[PBE] Co3RuSi8 in Pm-3m (remark: doubtful: it includes the strain energy of another functional's geometry): ΔEf = -0.4 eV/atom
[PBEsol] Ru3Ga in P63/mmc: ΔEf = 0.1 eV/atom
[PBE] W-Mo compound WMo in Cmmm: ΔEf = 0.0 eV/atom
[LDA] MoRuGe2 in P21 (remark: doubtful: it includes the strain energy of another functional's geometry): ΔEf = -0.2 eV/atom
[WC] wurtzite ZnTe (remark: doubtful: it includes the strain energy of another functional's geometry): ΔEf = -0.4 eV/atom; vs experiment: ZnTe (F-43m): formation enthalpy = -28.1 kcal/mol (298 K)
[LAK] Ga₄Sb₂AsP in P4̄2m: ΔEf = -0.3 eV/atom
[PBE] Pt4Ni2CuAgAl8 in Imm2: ΔEf = -0.7 eV/atom
[PBEsol] SiGeO₄ in Pnc2: ΔEf = -2.2 eV/atom
[r2SCAN+D3(BJ)-ATM] NbWS₂Se₂ in Cm, two-dimensional (2D) nanosheet, 1-layer-thick film (remark: doubtful: it includes the strain energy of another functional's geometry): ΔEf = -0.9 eV/atom
[PBE] Zr-Nb-Ga compound ZrNb₂Ga₉ in C2/m (remark: doubtful: it includes the strain energy of another functional's geometry): ΔEf = -0.4 eV/atom
[PET-OMat-S (machine-learned potential)] cesium gold sulfide (CsAu₃S₂) in P3̄m1: ΔEf = -0.5 eV/atom
[PBEsol] Fe2P-type Pt₂Ge (remark: doubtful: it includes the strain energy of another functional's geometry): ΔEf = -0.4 eV/atom
[PBE] In₆Al₂Sb₅As₃ in C2: ΔEf = -0.2 eV/atom
[SevenNet-l3i5 (machine-learned potential)] tungsten molybdenum sulfide (WMoS₄), two-dimensional (2D) nanosheet: ΔEf = -0.9 eV/atom
[LDA] calcium magnesium sulfide (CaMgS₂) in R3̄m: ΔEf = -2.1 eV/atom
[SCAN] Sn₃SiGeC₃ in P3m1 (remark: doubtful: it includes the strain energy of another functional's geometry): ΔEf = 0.5 eV/atom
[MACE-MPA-0 (machine-learned potential)] Ba₃SrO₂I₄ in Cm: ΔEf = -2.3 eV/atom
[MS2] thallium gallium telluride (TlGaTe₂) in I4/mcm: ΔEf = -0.3 eV/atom
[LDA] PdSeO3 in P21/m, sheet, 1 layer (remark: doubtful: it includes the strain energy of another functional's geometry): ΔEf = -0.8 eV/atom
[PBE] In₄AlGaP₂As₄ in P1 (remark: doubtful: it includes the strain energy of another functional's geometry): ΔEf = -0.3 eV/atom
[PBEsol] Mg₁₂As₆BiP in R3̄m: ΔEf = -0.4 eV/atom
[MACE-MPA-0 (machine-learned potential)] nickel arsenide (Ni₂As) in P6̄2m: ΔEf = -0.2 eV/atom
[RPBE] scandium gallium aluminum nitride (ScGa₂Al₃N₆) in C2/m (remark: doubtful: it includes the strain energy of another functional's geometry): ΔEf = -0.9 eV/atom
[r2SCAN+D3(BJ)] Hf₂Sn₂S₃Te₄Se in Pm: ΔEf = -0.8 eV/atom